First-principles data

formula  symmetry  measured  theory  result
MnPb2O4  P-42_1c  -  r2SCAN+U  density 8.28 g/cm3; formation energy with respect to competing phases 4 meV/atom
protactinium (Pa)  Pm-3n  Pa (I4/mmm): cohesive energy 607 kJ/mol, or 6.29 eV per atom (enthalpy of atomization at 298.15 K); Pa (body-centred tetragonal, I4/mmm): density 15.37 g/cm³ (293 K, X-ray)  DFT-r2SCAN  density 15.80 g/cm3; atomisation energy per atom 6.32 eV/atom; total DOS at the Fermi energy 2.073 per eV per atom
VIn2MgLi2O6  C2/m  -  r2SCAN+U  density 5.48 g/cm3; formation energy with respect to competing phases 115 meV/atom
Ga2TaO5  Pc  -  DFT-r2SCAN  density 7.06 g/cm3; formation energy with respect to competing phases 29 meV/atom; atomisation energy per atom 5.91 eV/atom
HgFr2O2  P4_2/mnm  -  DFT-r2SCAN  density 6.20 g/cm3; formation energy with respect to competing phases 71 meV/atom
AcSbS3  C2/c  -  r2SCAN+rVV10  density 5.54 g/cm3; formation energy with respect to competing phases 3 meV/atom; atomisation energy per atom 4.61 eV/atom
thorium nitride iodide (ThNI)  Pnma  -  vdW-DF-cx  density 8.05 g/cm3; formation energy with respect to competing phases 322 meV/atom
Ag4WTe4  P-43m  -  r2SCAN+rVV10  density 7.20 g/cm3; formation energy with respect to competing phases 311 meV/atom; atomisation energy per atom 3.24 eV/atom; total DOS at the Fermi energy 0.45 per eV per atom